First-principles data

CaCuMg (P21/c, No. 14) by LDA => calculated bandgap 0.00 eV
Co3FeNi3 (P63/m, No. 176), neutral nickel on the cobalt site (Ni_Co), periodic cell with 28 atoms by GGA-PBEsol => density of electronic states g(E) within roughly 0.4 eV on either side of the Fermi level 0.823 states/eV per atom, spin polarization P close to the Fermi level -51.20 %, net magnetic moment of the simulation cell (spin only) 36.72 μ_B, highest spin moment of any atom 2.660 μ_B
Cu2GeO3 (Cc, No. 9) by HSE => mean atomic volume 12.9 A^3/atom
GaRh9W2 (P4/mmm, No. 123), substitutional zirconium on the tungsten site (Zr_W), sublattice concentration 1/8 by HSE => density of electronic states g(E) within roughly 0.4 eV on either side of the Fermi level 0.419 states/eV per atom